C (Fd-3m), Si at a substitutional site next to a C self-interstitial (Si_C–C_i), charge +1, spin 1/2, about Cs symmetry, nucleus: C with 4 C at 1.36 to 1.54 Å, 2.31 Å from the atom with the most spin / r2SCAN on HSE06 geometries (remark: in a test radical the isotropic part was over 25% off the all-electron value) / isotropic ¹³C hyperfine coupling a: 37.4 MHz / axial ¹³C hyperfine coupling b (A∥ = a + 2b): 3.46 MHz
3C-SiC (F-43m), Ru on Si's site, 3C polytype, charge +1, spin 1/2, about D2d symmetry, nucleus: C with 4 Si at 1.88 to 1.89 Å, 3.63 Å from the atom with the most spin, mean of 4 alike / DD-PBE0 on HSE06 geometries / isotropic ¹³C hyperfine coupling a: 2.33 MHz / axial ¹³C hyperfine coupling b (A∥ = a + 2b): 0.93 MHz / net spin on the atom (in its Voronoi cell): 0.005 electrons